Simulation summary

## YAgO₂ (C2/m)
r²SCAN results
remark: doubtful
hole conductivity effective mass (directional harmonic mean): 0.852 m_0

## PbHg₃Se₂Te₂ (Cm)
TASK results
remark: doubtful
hole conductivity effective mass (directional harmonic mean): 0.284 m_0

## KAlSeTe (I212121)
PBEsol+D3 results
hole conductivity effective mass (directional harmonic mean): 0.580 m_0

## Ba₂SbBr (R-3m)
mBEEF results
remark: doubtful
hole conductivity effective mass (directional harmonic mean): 0.931 m_0

## K₂MgTe₂ (Ibam)
GGA-PBEsol results
hole conductivity effective mass (directional harmonic mean): 1.566 m_0
G_VRH: 6.96 GPa
E_Hill: 18.46 GPa
isotropic Poisson ratio (VRH): 0.326
polycrystalline longitudinal elastic wave velocity vl: 2.891 km/s

## KAuF₆ (R-3)
GGA-PBEsol results
hole conductivity effective mass (directional harmonic mean): 4.114 m_0
G_VRH: 7.13 GPa
E_Hill: 18.32 GPa
elastic modulus C11: 22.68 GPa
elastic modulus C12: 8.88 GPa

## RbIrTe2 (P-3m1)
HLE17 results
remark: doubtful
hole conductivity effective mass (directional harmonic mean): 1.823 m_0

## ordered BeMg₀.₅Cd₀.₅Se₂ (I-4)
GGA-PBEsol results
remark: doubtful: two programs disagree under PBEsol
hole conductivity effective mass (directional harmonic mean): 0.536 m_0

## LaBiO₂I₂ (P4mm)
r2SCAN-L results
hole conductivity effective mass (directional harmonic mean): 0.800 m_0

## ordered MgSiP₁.₅Sb₀.₅ (C2)
GGA-PBEsol results
hole conductivity effective mass (directional harmonic mean): 0.287 m_0
G_VRH: 27.09 GPa
E_Hill: 71.38 GPa
isotropic Poisson ratio (VRH): 0.318
polycrystalline longitudinal elastic wave velocity vl: 5.879 km/s

## Ga₃SnCN₃ (Pm)
AM05 results
hole conductivity effective mass (directional harmonic mean): 0.359 m_0

## Mg₂AlNO₂ (Cmc2₁)
r2SCAN+D3(BJ) results
remark: doubtful
hole conductivity effective mass (directional harmonic mean): 4.584 m_0

## Cu2ZnHfSe4 (I-4)
r2SCAN+SOC results
remark: doubtful
hole conductivity effective mass (directional harmonic mean): 0.773 m_0

## ordered Si₁.₅Ge₀.₅C₃ (Cm)
r²SCAN results
hole conductivity effective mass (directional harmonic mean): 0.366 m_0
frequency of the highest optical mode at Γ in the computed cell: 967.4 cm-1

## ZrSn₂S₅Se (Cm)
r2SCAN+rVV10 results
remark: doubtful
hole conductivity effective mass (directional harmonic mean): 0.413 m_0

## Cu₂GeSTeSe (P2₁)
r²SCAN results
remark: doubtful: the gap is so narrow that the bands may be inverted
hole conductivity effective mass (directional harmonic mean): 0.686 m_0

## cubic perovskite CsHgF₃, biaxial ε∥ = -3.6%, (111) plane
GGA-PBEsol results
remark: doubtful
hole conductivity effective mass (directional harmonic mean): 0.837 m_0

## TlIn₄Cl₂Br₃ (C2/m)
r2SCAN+rVV10 results
remark: doubtful
hole conductivity effective mass (directional harmonic mean): 0.308 m_0

## Sr₃Be₃SbAs₂H₃ (R3)
r²SCAN results
hole conductivity effective mass (directional harmonic mean): 0.764 m_0
frequency of the highest optical mode at Γ in the computed cell: 1485 cm-1
alloy formation enthalpy from the P3m1 parent compounds SrBeAsH and SrBeSbH: 8.522 meV atom⁻¹

## BaSrLuAsO₆ (F-43m)
mBEEF results
remark: doubtful
hole conductivity effective mass (directional harmonic mean): 1.557 m_0

## CaSc2TiO6 (R-3)
GGA-PBEsol results
remark: doubtful
hole conductivity effective mass (directional harmonic mean): 1.127 m_0

## AgHg₂AlTe₄ (I-42m)
r²SCAN results
hole conductivity effective mass (directional harmonic mean): 0.240 m_0

## Cu₂CdGeS₃Se (Cm)
r²SCAN results
hole conductivity effective mass (directional harmonic mean): 0.304 m_0
frequency of the highest optical mode at Γ in the computed cell: 363.8 cm-1

## PdPbBr6 (R-3m)
r²SCAN results
remark: doubtful
hole conductivity effective mass (directional harmonic mean): 0.709 m_0